Calculated properties

Calculations on hexagonal Cr<sub>3</sub>GaC<sub>2</sub> (P6<sub>3</sub>/mmc, No. 194) with PBEsol+DMFT yield a max. long-lived d moment (PM state) of 0.742 Bohr magnetons, a largest instantaneous d-shell magnetic moment of 2.062 Bohr magnetons and a m*/m<sub>band</sub> of 1.682.
Calculations on hexagonal Pd<sub>2</sub>Se (P6<sub>3</sub>/mmc, No. 194) (at the lattice parameters of Pd<sub>2</sub>Te) with optB88-vdW yield a D(E) averaged from about 0.2 eV below to about 0.2 eV above E<sub>F</sub> of 0.732 states/eV per atom.
Calculations on orthorhombic TiNi<sub>3</sub>Au<sub>2</sub> (Cmmm, No. 65) with r²SCAN yield an average volume per atom of 13.5 A^3/atom.
Calculations on hexagonal WV<sub>3</sub>C<sub>2</sub>N<sub>2</sub> (P-6m2, No. 187) with PET-OMat-S (machine-learned potential) (remark: without LO-TO splitting) yield a top zone-centre optical mode of 705 1/cm.
With r²SCAN, we obtain for CaPt2GaPb (P4/nmm) (-0.8% biaxial strain in the (001) plane) an average volume per atom of 21.0 A^3/atom.
Calculations on CBrAs (R3m) with LDA yield a calculated bandgap energy of 2.20 eV.
With rSCAN, we obtain for Ta2B (I4/mcm) (+4.5% biaxial strain in the (001) plane, other dimensions held) a D(E) averaged from about 0.2 eV below to about 0.2 eV above E<sub>F</sub> of 0.483 states/eV per atom.
Calculations on tetragonal Pd<sub>5</sub>Co<sub>2</sub>Sn (I4/mmm, No. 139) with MACE-MPA-0 (machine-learned potential) (remark: without LO-TO splitting) yield a top zone-centre optical mode of 214 1/cm.
With LDA, we obtain for WMoCo3Al3 (Pmm2) a net spin moment of 0.21 μB/atom.
Calculations on rhombohedral LuCuO<sub>3</sub> (R-3c, No. 167) (at the lattice parameters of LaCuO<sub>3</sub>) with r²SCAN yield a mean nearest-neighbour distance of 2.044 Å and a Lu-site bond length averaged over the 9 nearest neighbours of 2.577 Å.
With HSE, we obtain for trigonal MgCd<sub>4</sub>Zn<sub>3</sub>S<sub>8</sub> (P3m1, No. 156) (+1.6% axial strain along [0001] at fixed cross-section) a calculated minimum direct energy gap of 2.299 eV.
With r²SCAN, we obtain for orthorhombic TaTi<sub>3</sub>C<sub>2</sub>Ge<sub>2</sub> (Pmm2, No. 25) (+1.6% uniaxial deformation along [001]) an energy difference ΔE with respect to the unstrained lattice of 2.699 meV atom⁻¹ and a stress along the uniaxial loading direction (positive for tension) of 3.940 GPa.